Computed values

Within BEEF-vdW, a neutral vacant Se site (site 1 of 2) in Sc$_6$SiAs$_2$Se$_3$ [#12] (36-atom simulation cell) is found to have a N(E) within ~0.4 eV of E$_F$ of 0.392 states/eV per atom.

Co$_4$Nb$_4$Si$_3$Ge [#215] was studied in DFT-PBEsol, where its average volume per atom equals 14.5 Å³ per atom.

Within vdW-DF2, a neutral vacant Ti site (site 3 of 4) in Al$_2$VTi$_4$C$_3$ [#160] (40-atom simulation cell) is found to have a N(E) within ~0.4 eV of E$_F$ of 0.426 states/eV per atom.

PdBa$_2$PH [#11] was studied in DFT-HSE06, where its formation enthalpy equals -0.93 eV atom⁻¹.